First-principles data

HSE06@PBE run on ZrS3 in P21/m, sheet, 1 layer finished: ionization potential (IP) = 6.5 eV
r2SCAN meta-GGA run on TaSn2(11-20) slab in P6222, film 6.2 angstroms in thickness finished: E_vac − E_F = 4.2 eV
r2SCAN+rVV10 run on Ca2MnAlO5 in Cm, Sn substituting for Al, 1 in 4 finished: electronic DOS in a window of about ±0.4 eV centered on the Fermi energy = 0.038 states/eV per atom, spin polarisation near the Fermi level = 88.52 %, total magnetization of the cell = 17 Bohr magnetons, maximum spin magnetic moment on a single atom = 3.615 Bohr magnetons
DFT-LDA run on HgTeSe2 in C2/m (remark: doubtful: it relaxed to a cell whose proportions differ from the given one's by over 8%) finished: wavenumber of the lowest-lying optical phonon at the Brillouin zone centre (negative if imaginary) = 52.42 cm⁻¹